Computed values

Crystal; Space group; Case; Functional; Remark; Substitution energy [eV]
Hf2Mn3Ga; P63/mmc; Al substituting for Ga, 1 in 6; PET-MAD-S 1.6 (machine-learned potential); -; 0.00
zirconium sulfide (ZrS); P4/nmm, no. 129; Au at the Zr position, 1/16 substitution; AM05; doubtful: it includes the strain energy of another functional's geometry; 2.55
Ga3N2P; Imm2, no. 44; Si at the P position, 1/5 substitution; BEEF-vdW; doubtful: it includes the strain energy of another functional's geometry; 2.22
niobium selenide (Nb3Se4); P63/m, no. 176; Lu at the Nb position, 1/12 substitution; optB86b-vdW; doubtful: it includes the strain energy of another functional's geometry; -1.36
pyrite-type SiN2; -; Mo at the Si position, 1/16 substitution; PET-OMat-S (machine-learned potential); -; 4.81
rubidium zinc sulfide (Rb2Zn3S4); Ibam, no. 72; Se at the S position, 1/16 substitution; DFT-r2SCAN; -; 0.24
titanium carbide (Ti2C); Fd-3m, no. 227; Y at the Ti position, 1/32 substitution; PET-MAD-S 1.6 (machine-learned potential); -; 1.79
intermetallic Sr4Zn; I4/mmm, no. 139; Li at the Zn position, 1/5 substitution; PET-OMat-S (machine-learned potential); -; 0.56
potassium scandium indium bromide (KScIn2Br6); R3, no. 146; Pb at the In position (site 2 of 2), 1/6 substitution; DFT-PBEsol; -; 1.13
α-cristobalite SiO2; P41212, no. 92; Ir at the Si position, 1/8 substitution; DFT-PBEsol; -; 9.06
In3Ga3N5As; P3m1, no. 156; P at the N position (site 2 of 5), 1/20 substitution; DFT-r2SCAN; -; 1.12
intermetallic AuAl; I4/mcm, no. 140; Ni at the Al position, 1/16 substitution; WC; doubtful: it includes the strain energy of another functional's geometry; 1.62